Simulation summary

A surface O atom (bonded to 2 H and Zn; donating 2 H bonds to O; 0.5 Å above the adsorbate-free surface's top heavy atom) beside reacted acetic acid (split into C2H3O2 (on Zn) and H (on O)) on hydroxylated wurtzite ZnO(0001) surface with 5.6 OH per nm² in bridge sites (adsorbed at an areal density of 0.92/nm²) was studied in r²SCAN ΔSCF on r²SCAN+rVV10 geometries (remark: the slab has an unscreened polarization field; other products may be lower), where its screening component of the substrate-referenced oxygen 1s binding-energy shift equals 1.84 eV.